Computed values

The point defect V_Zn⁰ in Ca4ZnAl [No. 123] (24-atom cell, from the pure elements) was studied in DFT (PBEsol), where its E_f equals 1.02 eV.
Within DFT (r2SCAN), a neutral Y-on-Sc antisite in YSc2InN [P4/mmm] (30-atom cell, from the pure elements) is found to have an E_f of 0.26 eV.
The point defect O_i⁰ in BaGa2Si2 [No. 63] (30-atom cell, from the pure elements) was studied in SevenNet-l3i5 (machine-learned potential), where its E_f equals -3.33 eV.
The point defect V_N⁰ (site 1 of 4) in In5AlN4As2 [No. 156] (36-atom cell, from the pure elements) was studied in PET-OMat-S (machine-learned potential), where its E_f equals 0.68 eV.